DFT results

interstitial nitrogen just below the platinum (111) surface, 4.2 N/nm² adlayer (2 per cell), weakest-bound atom placed in its most stable position at most 2.15 Å beneath the surface, all others adsorbed | RPBE on rescaled rev-vdW-DF2 geometries (remark: the same calculation in rev-vdW-DF2 missed its lab check on pure metals; reference state: metastable, as a structure with two adatoms bonded lies lower) | ΔE relative to on-surface N: 0.70 eV
interstitial nitrogen just below the rhodium (111) surface, adsorbate density 5.3 N nm⁻² (3/cell), lowest-energy position of the weakest-bound atom for depths from 2.15 to 4.3 Å, remaining adsorbates on the surface | RPBE on rescaled rev-vdW-DF2 geometries (remark: the same calculation in rev-vdW-DF2 missed its lab check on pure metals) | ΔE relative to on-surface N: 1.91 eV
subsurface interstitial N under the Ir(111) surface, the most weakly bound atom of an adsorbed layer of 5.2 N atoms/nm² (3 per cell), with the others left on the surface, most stable site 2.15 to 4.3 Å deep | r2SCAN+rVV10 on rescaled rev-vdW-DF2 geometries (remark: the same calculation in rev-vdW-DF2 missed its lab check on pure metals; reference state: metastable, as a structure with two adatoms bonded lies lower) | ΔE relative to on-surface N: 2.77 eV